DFT results

We ran PBEsol on HSE06 geometries on a substitutional Os impurity at the Hf site in m-HfO2 (charge -1, spin 1/2, about C1 symmetry, nucleus: O with 1 Os at 2.01 Å and 2 Hf at 2.03 to 2.07 Å, 2.01 Å from the atom with the most spin) and found that its isotropic ¹⁷O hyperfine constant A_iso is -2.31 MHz, its axial component of the ¹⁷O hyperfine tensor, (A∥ − A_iso)/2 is -5.92 MHz, its ¹⁷O nuclear quadrupole coupling e²Qq/h is -3.45 MHz and its spin-up minus spin-down electron count in the atom's Voronoi cell is 0.040 electrons.